First-principles data

Sn3Ge4 (space group C2/m) was studied in MACE-MPA-0 (machine-learned potential), where its formation energy equals 0.0 eV/atom.
C2V3 (space group Cmcm) was studied in r2SCAN+rVV10, where its formation energy equals -0.6 eV/atom.
AsNa10O8PTe2 (space group P-4m2) was studied in MACE-MPA-0+D3(BJ) (machine-learned potential), where its formation energy equals -1.8 eV/atom.
Br12Cs3Pb4Rb (space group Im-3m) was studied in r²SCAN, where its formation energy equals -1.6 eV/atom.
Within r²SCAN, Al3Co2Zn (space group P4/mmm) is found to have a formation energy of -0.4 eV/atom.
Sc4RhPd3 (space group P4/mmm) was studied in PBEsol, where its formation energy equals -0.9 eV/atom.
Within PBEsol+D3(BJ), BaO4Sn2Sr (space group Pmm2) (remark: doubtful: it includes the strain energy of another functional's geometry) is found to have a formation energy of -2.0 eV/atom.
ordered In0.125Ga0.875Sb (space group Fmm2) was studied in r2SCAN+rVV10, where its formation energy equals -0.2 eV/atom.
Co6IrNi5 (space group Immm) was studied in r²SCAN, where its formation energy equals 0.0 eV/atom.
Within PBEsol, C3Nb2Zr2 (space group R-3m) is found to have a formation energy of -0.7 eV/atom.
Within PET-OMAD-S+D3(BJ) (machine-learned potential), BaBiLi4Sb (space group P2/m) is found to have a formation energy of -0.8 eV/atom.
vanadium sesquioxide (V2O3) (space group C2/m) was studied in r²SCAN, where its formation energy equals -2.4 eV/atom. When V2O3 (R-3c) is measured, the formation enthalpy is -1219 kJ/mol (298 K).